* tetragonal Cd2Hg5Te7 (space group I-4m2, No. 119), neutral vacancy on the Cd sublattice, supercell size: 28 atoms: HISS (remark: doubtful: the moment doesn't fit the electron count, so bands are partly filled on this k-mesh) calculated widest gap near the Fermi level 0.385 eV, calculated gap between filled and empty levels 0.000 eV, net spin moment of the cell 0.750 μB, largest spin moment on one atom 0.229 μB